DFT results

Q: What does r²SCAN give for Sr$_2$MnN$_2$ in C2/m?
A: The hull distance is 34 meV atom⁻¹, the crystal binding energy relative to isolated atoms is 4.07 eV atom⁻¹ and the mass density is 4.71 g/cm³.

Q: What does r2SCAN + spin-orbit coupling give for Na2PtSe2 in Cmc21?
A: The valence-band spin splitting is 8 meV, the coefficient α of the SOC-induced valence-band spin splitting is 0.12 eV Å and the conduction-band spin splitting is 13 meV.

Task: estimate the r²SCAN result for Ca$_2$Cu$_4$SnAs$_3$ in P$\bar{4}$m2.
Answer: density of states at the Fermi level with spin-orbit coupling 0.28 per eV per atom

Q: What does r2SCAN+U give for NiIn(BO$_3$)$_2$ in P$\bar{1}$?
A: The hull distance is 58 meV atom⁻¹ and the mass density is 5.14 g/cm³.